Calculated properties

At the vdW-DF3-opt1 level, InMgBi (F-43m) (at 3 GPa) shows an electronic density of states near the Fermi level (within about 0.2 eV) of 0.297 states/eV per atom and a ⟨v_F⟩ of 6.928 10⁵ m/s.
According to rev-vdW-DF2, L12 VRh3 (-0.75% axial strain in the [111] direction) has an electronic density of states near the Fermi level (within about 0.2 eV) of 0.607 states/eV per atom, a ⟨v_F⟩ of 4.829 10⁵ m/s, a strain energy of 1.195 meV per atom and a σ_uniaxial (tensile > 0) of -3.753 GPa.
At the MS2 level, LaPdGaAl2 (Imm2) shows an electronic density of states near the Fermi level (within about 0.2 eV) of 0.468 states/eV per atom.
At the DFT (LDA) level, orthorhombic Hf2Ta2CN3 (Cmmm) shows an electronic density of states near the Fermi level (within about 0.2 eV) of 0.314 states/eV per atom.
According to DFT (PBEsol), rhombohedral AgCu (R-3m) has an electronic density of states near the Fermi level (within about 0.2 eV) of 0.286 states/eV per atom, a ⟨v_F⟩ of 12.13 10⁵ m/s, a G_Hill of 43.46 GPa, a Hill-averaged Young's modulus of 118.0 GPa, a second-order elastic constant C11 of 212.7 GPa and a second-order elastic constant C12 of 109.4 GPa.
According to hybrid DFT (HSE06), orthorhombic MgHfAg4 (Cmmm) (at p = 6 GPa) has an electronic density of states near the Fermi level (within about 0.2 eV) of 0.312 states/eV per atom.
According to TM, cubic MgSrRh4 (F-43m) has an electronic density of states near the Fermi level (within about 0.2 eV) of 1.086 states/eV per atom.
According to DFT (r2SCAN), TaMoN2 (Pmma) has an electronic density of states near the Fermi level (within about 0.2 eV) of 0.430 states/eV per atom.
According to v2-sregTM, tetragonal Ag5Al (P4/mmm) has an electronic density of states near the Fermi level (within about 0.2 eV) of 0.286 states/eV per atom.
According to PBEsol+SOC, tetragonal MoZnAl2 (I4/mmm) has an electronic density of states near the Fermi level (within about 0.2 eV) of 0.096 states/eV per atom.
According to LDA (VWN), cubic NiAlAs (F-43m) has an electronic density of states near the Fermi level (within about 0.2 eV) of 0.242 states/eV per atom and a ⟨v_F⟩ of 6.052 10⁵ m/s.
At the hybrid DFT (HSE06) level, tetragonal MgPd2Ag (P4/mmm) shows an electronic density of states near the Fermi level (within about 0.2 eV) of 0.160 states/eV per atom and a ⟨v_F⟩ of 10.56 10⁵ m/s.
At the AM05 level, tetragonal Cd3BeN2O (P4/mmm) shows an electronic density of states near the Fermi level (within about 0.2 eV) of 0.095 states/eV per atom.
At the optB88-vdW level, tetragonal Mg2YAg3 (P4/mmm) (constrained to the Mg2YPd3 lattice) shows an electronic density of states near the Fermi level (within about 0.2 eV) of 0.565 states/eV per atom.
According to optPBE-vdW, Ti3TaZn2 (P-3m1) has an electronic density of states near the Fermi level (within about 0.2 eV) of 1.314 states/eV per atom.
According to hybrid DFT (HSE06), tetragonal PtRhB2 (I-4m2) has an electronic density of states near the Fermi level (within about 0.2 eV) of 0.320 states/eV per atom and a ⟨v_F⟩ of 6.854 10⁵ m/s.
At the LAK level, BaPtAu4 (Cmmm) (at 4 GPa) shows an electronic density of states near the Fermi level (within about 0.2 eV) of 0.269 states/eV per atom.
At the DFT (PBEsol) level, orthorhombic MoRu3RhAl3 (Amm2) shows an electronic density of states near the Fermi level (within about 0.2 eV) of 0.269 states/eV per atom, a G_Hill of 120.3 GPa, a Hill-averaged Young's modulus of 309.7 GPa, a Poisson's ratio from the Hill-averaged bulk and shear moduli of 0.287, a longitudinal sound speed in the polycrystalline material of 6.705 km/s and a v_t (polycrystal) of 3.667 km/s.
According to DFT (PBEsol), C15 NbCo2 (Fd-3m) (+1% uniaxial strain along [111]) has an electronic density of states near the Fermi level (within about 0.2 eV) of 1.576 states/eV per atom, a strain energy of 1.444 meV per atom and a σ_uniaxial (tensile > 0) of 3.628 GPa.
According to DFT (PBEsol), V6RuMo (P4/mmm) has an electronic density of states near the Fermi level (within about 0.2 eV) of 0.946 states/eV per atom, a G_Hill of 73.02 GPa, a Hill-averaged Young's modulus of 198.2 GPa, a second-order elastic constant C11 of 321.5 GPa, a second-order elastic constant C12 of 217.8 GPa and a second-order elastic constant C13 of 154.6 GPa.
According to OFR2, LaW2Si2C (P4/mmm) has an electronic density of states near the Fermi level (within about 0.2 eV) of 0.401 states/eV per atom.
According to HSE03, trigonal Ni2Ga2Sn (P-3m1) ((0001) biaxial strain, ε = -1.5%) has an electronic density of states near the Fermi level (within about 0.2 eV) of 0.198 states/eV per atom and a mean in-plane stress σ_∥ (positive = tensile) of -3.495 GPa.
At the rVV10 level, trigonal Pb2SSe2Te (P3m1) shows an electronic density of states near the Fermi level (within about 0.2 eV) of 0.263 states/eV per atom.
At the rSCAN level, cubic Ti3Sn (Pm-3m) (-0.5% axial strain in the [111] direction) shows an electronic density of states near the Fermi level (within about 0.2 eV) of 1.234 states/eV per atom.